Simulation summary

Q: What does r2SCAN meta-GGA give for orthorhombic La-Co-Al compound LaCo<sub>4</sub>Al [#65]?
A: The ω<sub>p</sub> is 3.07 eV, the rms band velocity at the Fermi level is 3.35 ×10⁵ m/s, the product of electrical resistivity ρ and carrier mean free path λ is 18.8 ×10⁻¹⁶ Ω m², the minimum plasma frequency is 2.01 eV, the largest principal plasma frequency is 3.51 eV and the figure of merit ρλ along the optimal transport axis is 14.8 ×10⁻¹⁶ Ω m².

Task: estimate the r2SCAN meta-GGA result for orthorhombic Ba-Sr-In-Sn compound BaSrInSn [#38].
Answer: real permittivity ε′ at 633 nm 7.1 and optical dielectric constant (imaginary part, 633 nm) 16

Task: estimate the r2SCAN meta-GGA result for orthorhombic Y-Ru-Zn compound Y<sub>2</sub>Ru<sub>2</sub>Zn [#71] (remark: metallic, and in good metals electrons carry most of the heat).
Answer: ratio of bulk modulus to shear modulus 2.98, longitudinal speed of sound 4.61 km/s, v<sub>t</sub> 2.22 km/s, mean sound velocity v<sub>m</sub> 2.50 km/s, Debye temperature (Θ<sub>D</sub>) 274 K and amorphous limit of the lattice thermal conductivity 0.69 W/(m K)

Q: What does r2SCAN meta-GGA give for Ca5YMg6 [Immm]?
A: The volume-normalized absorption cross section of a small nanosphere in water (400–700 nm) is 31 μm²/μm³ and the volume-normalized absorption cross section of a small nanosphere in water (700–1350 nm) is 8.2 μm²/μm³.